GGA-PBEsol gives Zr4CAs4 (I4/mmm) (at 0.5 GPa) an a-axis length of 4.633 Å, a c-axis lattice parameter of 21.49 Å, a crystallographic density Dx of 4.872 g/cm^3, a mean nearest-neighbour distance of 2.500 Å, a shortest As nearest-neighbour distance of 2.585 Å and a d_max from As to its first coordination shell of 2.827 Å.

GGA-PBE predicts that ZrSi3Ge4 (Amm2) (remark: doubtful) has a near-Fermi-level density of states (DOS, window half-width ≈ 0.2 eV) of 0.163 states/eV per atom.